Simulation summary

Crystal  Symmetry  Functional  Result
Rb2KCuF6  Fm-3m  r²SCAN  net magnetic moment 0.00 μB per atom
monoclinic AlKSeS  #9  PBE  formation energy -1.20 eV per atom
tetragonal NiUC₂  #129  r²SCAN  density 11.85 g/cm³; energy above competing phases 20 meV/atom; cohesive energy 6.54 eV/atom; states at Fermi level 0.28 per eV per atom
cubic BiLu₃N  #221  PBE  formation energy -0.79 eV per atom
tetragonal Au₂Rb₃Br  #139  r2SCAN+rVV10  density 5.03 g/cm³; energy above competing phases 78 meV/atom; cohesive energy 2.69 eV/atom
CsFe2TeSe2  Cmcm  r2SCAN+rVV10  volume 29.1 Å³ per atom
monoclinic FeZnBi₂O₆  #6  r2SCAN+U  net magnetic moment 0.00 μB per atom
cubic V₃B  #223  r²SCAN  density 6.08 g/cm³; energy above competing phases 361 meV/atom; cohesive energy 5.19 eV/atom; states at Fermi level 1.15 per eV per atom